Calculated properties

hybrid DFT (HSE06) gives tetragonal Pt4Cu5 (001) in I4/mmm (7.6 Å film) a computed band gap of 0.0 eV. r2SCAN+D3(BJ) predicts that orthorhombic CaVO3 (100) in Pnma (8.0 Å film) has a work function of 4.1 eV. PBE0@PBE predicts that orthorhombic lithium metasilicate (110) in Cmc2_1 (4.7 Å film) has an electron affinity of 1.1 eV. r2SCAN+rVV10 gives neutral antisite Zn on the S sublattice in orthorhombic Cd3ZnSTe3 in Amm2 (32-atom cell, from the pure elements) a defect formation energy of 3.5 eV. DFT-PBEsol predicts that the (11-20) surface of KLuO2 in R-3m (8.4 Å film) has an ionization potential of 3.5 eV. r2SCAN+SOC gives tetragonal WIr2In (110) in P4/mmm (8.1 Å film) a surface energy of 2.3 J/m². DFT-PBEsol gives a neutral missing Cr atom (site 2 of 2) in rhombohedral MnCr2GeSe6 in R3 (30-atom cell) a density of states within about 0.4 eV of the Fermi level of 0.383 states/eV per atom, a spin polarisation near the Fermi level of 19.05 %, a net spin moment of the cell of 21.86 μB and a largest spin moment on one atom of 3.163 μB. DFT-PBEsol predicts that orthorhombic RuCoNi (010) in Pmm2 (8.9 Å film) has a density of states within about 0.2 eV of the Fermi level of 1.493 states/eV per atom, a spin polarisation near the Fermi level of -30.07 % and a largest spin moment on one atom of 1.620 μB.